{"formula": "an As dangling bond (backed by one As, one Ga and one In) with O in place of the As near the interface of Al2O3 on As-terminated In0.5Ga0.5As(001)", "case": "1.3 Å into the In0.5Ga0.5As from interface 2, the lower As-terminated (001) face of In0.5Ga0.5As against Al2O3", "xc": "HISS", "remark": "one site in one model; the defect moves or rebonds away from this site; not checked against measurements", "passivation reaction energy (negative if exothermic) exchanging atoms with O2 molecules and grey As (Fermi level at mid-gap of In0.5Ga0.5As) [eV]": -1.17}